First-principles data

PET-OMAD-S (machine-learned potential) gives SiGe (P3m1) (+1% uniaxial strain along [0001]) a total energy per atom referenced to zero strain of 0.935 meV per atom and a uniaxial stress (+ tensile, − compressive) of 1.369 GPa. AM05 gives TaSnPt2Te8 (P2/m) a formation energy of -0.17 eV per atom.